With DD-r²SCAN, we obtain for Fe on Hf's site in monoclinic HfO2 [P21/c] (net spin 4 μB at charge 0 and 5 μB at charge -1) (remark: the spin is unsure; from an extrapolated curve; such values missed their lab check) a Franck–Condon shift dFC in charge state 0, from the geometry of charge state -1 of 0.86 eV and a Huang–Rhys factor in charge state 0, starting from the geometry of charge state -1 of 23. Calculations on the Hf-vacancy pair (Hf_Si–Va_O) in alpha-quartz silicon dioxide [P3221, #154] (spin state with total moment 1 μB for defect charge +1 and 0 μB for defect charge 0) with DD-r²SCAN (remark: one charge is never the lowest (negative U); such values missed their lab check) yield a Franck–Condon shift dFC in charge state +1, from the geometry of charge state 0 of 1.55 eV, a Huang–Rhys factor in charge state +1, starting from the geometry of charge state 0 of 38, a ħΩ (charge +1, +1/0 configuration coordinate) of 34 meV, a Franck–Condon shift dFC in charge state 0, from the geometry of charge state +1 of 1.69 eV, a Huang–Rhys factor in charge state 0, starting from the geometry of charge state +1 of 34 and a ħΩ (charge 0, +1/0 configuration coordinate) of 43 meV.